According to DFT-r2SCAN, CaIrVO6 [C2/c] has an effective hole mass parallel to b of 2.7 m0, a hole effective mass along a direction 30° from [101] of 5.9 m0 and a hole effective mass along a direction 9° from [10−1] of 13 m0.